Computed values

Formula  Symmetry  Case  Theory  Result
Fe2CoMn  R3m  on the lattice of Fe2CoPt  GGA-PBE  magnetic moment per atom 2.50 Bohr magnetons per atom
monoclinic KYAg8  C2/m, No. 12  -4.5% biaxial strain in the (001) plane, other dimensions held  GGA-PBE  mean nearest-neighbour distance 2.775 Å; min. Y–1NN distance 2.999 Å; maximum distance from Y to its first-shell neighbors 3.821 Å
monoclinic MgZn3SSe3  Pm, No. 6  -  LDA  volume 21.8 A^3/atom
Ba3Ti2SnO9  Cmm2  +2.4% uniaxial strain along [010], other dimensions held  r²SCAN  E_strained − E_unstrained 6.951 meV/atom; tension-positive uniaxial stress 7.170 GPa